{"compound": "Fe(110) on Ta3N5(011)", "method": "r²SCAN+rVV10 with HSE06 band edges", "barrier height Φ_Bn [eV]": 0.26}
{"compound": "BAs(001)/Nb3Au2 interface", "method": "r²SCAN with HSE06 band edges", "remark": "this method failed its lab check", "barrier height Φ_Bn [eV]": 0.41, "barrier height Φ_Bp [eV]": 1.35}
{"compound": "W(110) on LiNbO3(11−20) (lithium niobate structure)", "method": "r²SCAN+rVV10 with HSE06 band edges", "barrier height Φ_Bn [eV]": 0.88}
{"compound": "orthorhombic Nb2B3(010) deposited on cubic SrTiO3(110)", "method": "r²SCAN+rVV10 with HSE06 band edges", "remark": "this method failed a lab check: a barrier's change between two metals on one substrate", "barrier height Φ_Bn [eV]": 0.14, "barrier height Φ_Bp [eV]": 3.20}
{"compound": "amorphous Y0.6Mg0.4O0.79N0.34 on 4H-SiC", "method": "r²SCAN with hybrid band edges", "remark": "a learned potential made the glass; this method failed a lab check: barrier for electrons", "conduction-band offset ΔE_c (barrier for electrons) [eV]": -0.396}
{"compound": "ScIr on InAs(001)", "method": "r²SCAN with HSE06 band edges", "remark": "this method failed its lab check", "barrier height Φ_Bn [eV]": -0.63, "barrier height Φ_Bp [eV]": 0.88}
{"compound": "PtAl2 on BP(110)", "method": "r²SCAN with HSE06 band edges", "remark": "this method failed its lab check", "barrier height Φ_Bn [eV]": 1.54, "barrier height Φ_Bp [eV]": 0.41}
{"compound": "4H-SiC(0001)/Fe3Si interface", "method": "r²SCAN with HSE06 band edges", "remark": "this method failed its lab check", "barrier height Φ_Bn [eV]": 1.15, "barrier height Φ_Bp [eV]": 1.98}